Simulation summary

Crystal & Symmetry & Case & Theory & Surface energy per unit area [J/m^2] \\
\hline
TaVN(100) slab & #129 & slab thickness = 7.6 Å & PET-OMat-S (machine-learned potential) & 2.8 \\